{"compound": "ordered Mg0.5Cd0.5O(100) surface", "space_group": "Pmmn, no. 59", "system": "9.4 Å film", "method": "HSE06", "ionization potential (IP) [eV]": 5.31}
{"compound": "KAg2PSe4(100) surface", "space_group": "I-42m, no. 121", "system": "6.8 Å film", "method": "PBEsol", "ionization potential (IP) [eV]": 4.63}
{"compound": "Ag2TeI4(100) surface", "space_group": "I4/m, no. 87", "system": "12.0 Å film", "method": "HLE17", "ionization potential (IP) [eV]": 7.47}
{"compound": "Sr2Sb2Te(100) surface", "space_group": "I4/mmm, no. 139", "system": "8.6 Å film", "method": "r2SCAN+SOC", "ionization potential (IP) [eV]": 4.31}
{"compound": "ordered SnS0.5Se1.5", "space_group": "R-3m, no. 166", "system": "freestanding sheet, 2 layers", "method": "LDA", "ionization potential (IP) [eV]": 6.16}
{"compound": "NaSnF2Br(010) surface", "space_group": "P21/m, no. 11", "system": "4.0 Å film", "method": "HSE12s", "ionization potential (IP) [eV]": 6.62}
{"compound": "barium thioaluminate (BaAl2S4)", "space_group": "P4/nbm, no. 125", "system": "(100) slab, 3.8 Å film", "method": "r2SCAN+SOC", "ionization potential (IP) [eV]": 6.07}
{"compound": "HgZn2Te3", "space_group": "Cc", "system": "(010) surface, 13.2 Å film", "method": "HSE06", "ionization potential (IP) [eV]": 5.56}
{"compound": "CuO2Br", "space_group": "R-3m", "system": "(11-20) surface, 4.7 Å film", "method": "HISS", "remark": "doubtful", "ionization potential (IP) [eV]": 6.79}
{"compound": "SnZnS2", "space_group": "Cm, no. 8", "system": "freestanding sheet, 2 layers", "method": "MS-PBEl", "remark": "doubtful", "ionization potential (IP) [eV]": 5.85}
{"compound": "Li2SrSe2", "space_group": "P-3m1", "system": "(11-20) surface, 8.6 Å film", "method": "HSE06", "ionization potential (IP) [eV]": 5.35}
{"compound": "SnPo(110) surface", "space_group": "F-43m, no. 216", "system": "10.2 Å film", "method": "LDA", "ionization potential (IP) [eV]": 5.01}